Simulation summary

Crystal  Space group  Theory  Formation energy from the elements [eV per atom]
Hg8Bi  P-1  r2SCAN+rVV10  0.02
lutetium iridium germanide (Lu₂IrGe₂)  C2/m, #12  r2SCAN  -0.97
calcium ruthenium iridium oxide (Ca₂RuIrO₆)  P2₁/c, #14  r2SCAN  -1.99
Ca₃SbBO₃  P6₃/mmc, #194  r2SCAN  -2.60